{"formula": "monoclinic NaLiNb₂Br₁₂", "sg": "Pc, monoclinic", "case": "isolated sheet, 2 layers", "xc": "r2SCAN+rVV10", "remark": "doubtful", "VBM depth below vacuum [eV]": 6.91}
{"formula": "monoclinic SiGe₅N₈", "sg": "Pm, monoclinic", "case": "neutral germanium vacancy (site 3 of 5), 28-atom cell, from the pure elements", "xc": "MACE-MPA-0+D3(BJ) (machine-learned potential)", "formation energy [eV]": 9.13}